Simulation summary

Cs3Ag2Cl5 [P4/mmm] was studied in DFT-PBE, where its average electron effective mass equals 0.48 m_e.

Within DFT-PBEsol, a two-dimensional structure of nickel niobium selenide (NiNbSe<sub>4</sub>) is found to have a work function of 5.1 eV.

Within DFT-PBE, ordered PbSi<sub>0.5</sub>Ge<sub>1.5</sub> [P3m1, no. 156] is found to have a volume of 29 Å3/atom.

Experimentally, Pd2Si (Fe2P type, P-62m) at ambient pressure has a = 6.493 Å. Experimentally, Pd2Si (hexagonal, large cell, P-62m) at ambient pressure has a density of 9.46 g/cm³. Within DFT-PBEsol, hexagonal palladium silicide (5 GPa) is found to have a lattice parameter a of 6.444 angstrom, a unit-cell edge length c of 3.390 angstrom, a crystal density of 9.845 g/cm^3, an average nearest-neighbor distance ⟨d<sub>NN</sub>⟩ of 2.445 angstrom, a d<sub>min</sub>(Si–first shell) of 2.397 angstrom and a maximum first-shell Si–neighbour separation r<sub>max</sub> of 2.608 angstrom.